Calculated properties

Formula  Space group  Theory  Average volume per atom [Å3/atom]
AsCdCs₂MgP  I2₁2₁2₁, no. 24  DFT-r2SCAN  30.6